formula	symmetry	system	method	result
Na2PtH4	I4/mmm, No. 139	temperature: 600, bands: hse06, doping: 21	Boltzmann transport at a constant relaxation time (r2SCAN's bands fitted to HSE06's, without spin-orbit coupling)	power factor S²σ at optimal electron doping at 600 K for a relaxation time of 10 fs 9.0 μW/(cm K²); maximum n-type power factor along the best axis at 600 K (τ = 10 fs) 12.4 μW/(cm K²); thermoelectric power factor (PF) anisotropy ratio, best/worst axis, with electron doping optimized for the best axis (T = 600 K) 1.7; Seebeck coefficient at 600 K and a hole concentration of 10²¹ cm⁻³ in the constant relaxation time approximation 195 μV/K; hole transport effective mass at 600 K and a carrier density of 10²¹ cm⁻³ 3.54 m0; hole complexity factor at 600 K and p = 10²¹ cm⁻³ 1.5
SnS2	R-3m, No. 166	temperature: 600, doping: 20	a relaxation time of 10 fs in r2SCAN with spin-orbit coupling	power factor S²σ at optimal electron doping at 600 K for a relaxation time of 10 fs 25.6 μW/(cm K²); maximum p-type power factor at 600 K (τ = 10 fs) 109.1 μW/(cm K²)
K2HCl	P4/mmm, No. 123	temperature: 600, doping: 21	a relaxation time of 10 fs in r2SCAN with spin-orbit coupling	power factor S²σ at optimal electron doping at 600 K for a relaxation time of 10 fs 29.3 μW/(cm K²); maximum p-type power factor at 600 K (τ = 10 fs) 28.8 μW/(cm K²)
HfS2	R-3m, No. 166	temperature: 600, doping: 21	a relaxation time of 10 fs in r2SCAN with spin-orbit coupling	power factor S²σ at optimal electron doping at 600 K for a relaxation time of 10 fs 42.6 μW/(cm K²); maximum p-type power factor at 600 K (τ = 10 fs) 35.8 μW/(cm K²)
PdBr2	Pnnm, No. 58	temperature: 600, doping: 21	a relaxation time of 10 fs in r2SCAN with spin-orbit coupling	power factor S²σ at optimal electron doping at 600 K for a relaxation time of 10 fs 79.2 μW/(cm K²); maximum p-type power factor at 600 K (τ = 10 fs) 15.9 μW/(cm K²)
NdZnSbO	P4/nmm, No. 129	temperature: 600, doping: 20	a relaxation time of 10 fs in r2SCAN with spin-orbit coupling	power factor S²σ at optimal electron doping at 600 K for a relaxation time of 10 fs 10.3 μW/(cm K²); maximum p-type power factor at 600 K (τ = 10 fs) 36.9 μW/(cm K²)
BaSiH6	R-3m, No. 166	temperature: 600, doping: 21	a relaxation time of 10 fs in r2SCAN with spin-orbit coupling	power factor S²σ at optimal electron doping at 600 K for a relaxation time of 10 fs 8.0 μW/(cm K²); maximum p-type power factor at 600 K (τ = 10 fs) 33.3 μW/(cm K²)
K2NaP	F-43m, No. 216	temperature: 600, doping: 21	a relaxation time of 10 fs in r2SCAN with spin-orbit coupling	power factor S²σ at optimal electron doping at 600 K for a relaxation time of 10 fs 4.8 μW/(cm K²); maximum p-type power factor at 600 K (τ = 10 fs) 48.8 μW/(cm K²)